At the optB88-vdW//rev-vdW-DF2 level, Al(N(CH3)2) adsorbed on Al/Ni-terminated NiAl(110) precovered with 6.4 O per nm² (periodic surface cell of 0.94 square nanometres) (remark: the same calculation in rev-vdW-DF2 missed its lab check on clean surfaces; the search may have missed a lower arrangement of the layer) shows a reaction energy to form it from solid aluminum and gaseous CH4, NH3 and H2 of -0.24 eV and an E_ads − E_ads(clean surface), positive if weaker of -0.74 eV.

According to ωB97X-D3(BJ), the metathesis reaction IrH(CO)4 + AlCl3 → IrCl(CO)4 + AlHCl2 in the gas phase has a length of the newly formed Ir–Cl bond in the first product of 2.38 angstrom, a Mayer bond order (MBO) of the newly formed Ir–Cl bond in the first product of 0.70, a first product's Hirshfeld charge on iridium of 0.06 e, a new Al–H bond length in the second product of 1.56 angstrom, a Mayer bond order of the new Al-H bond in the second product of 0.96 and an Al Hirshfeld charge (product 2) of 0.54 e.